DFT results

| Crystal | Space group | Functional | Remark | Hole mass (harmonic mean over directions) [m_e] |
|---|---|---|---|---|
| monoclinic Sn4Ge6S2Te7Se | No. 6 | r²SCAN | doubtful: the gap is so narrow that the bands may be inverted | 0.174 |